Calculated properties

Task: estimate the vdW-DF2 result for hexagonal titanium zinc tin carbide Ti4ZnSnC2 (P-6m2).
Answer: DOS within ~0.2 eV of E_F 0.523 states/eV per atom

Q: What does PET-MAD-S 1.6+D3(BJ) (machine-learned potential) give for tetragonal ordered Cd0.5Zn0.5Te (P-4m2)?
A: The volume per atom is 31.1 Å^3/atom.